Simulation summary

When the (10-10) intermetallic MgScNi surface (space group P-62m) (12.1 Å film) is calculated with r²SCAN, the electronic density of states near the Fermi level (within about 0.2 eV) is 0.798 states/eV per atom.